DFT results

silver orthothioantimonite (Ag$_{3}$SbS$_{3}$) (space group P2$_{1}$/c) by r2SCAN shifted to the HSE06 gap => zero-frequency electronic refractive index 2.83, optical dielectric constant 7.99, refractive index at 589 nm 3.19, long-wavelength refractive-index anisotropy 0.045, Δn at 589 nm 0.057, energy at which direct absorption first reaches 1 per micrometre 2.48 eV [experiment: Ag3SbS3 (pyrargyrite, R3c): refractive index 3.1 (at 589 nm), size of the birefringence 0.2 (single crystal, at 589 nm)]
CsAlPo$_{2}$ (space group C2/c) by r2SCAN shifted to the HSE06 gap + spin-orbit coupling => zero-frequency electronic refractive index 2.52, optical dielectric constant 6.34, refractive index at 589 nm 3.03, long-wavelength refractive-index anisotropy 0.210, Δn at 589 nm 0.319, energy at which direct absorption first reaches 1 per micrometre 2.07 eV